DFT results

A Cd atom occupying an Al lattice site (site 3 of 4) in ScGaAl2N4 (space group Pmm2) (with 25% cadmium) was studied in WC (remark: doubtful), where its total spin magnetic moment of the cell equals 0.185 μ_B and its largest local spin magnetic moment μ_spin equals 0.043 μ_B.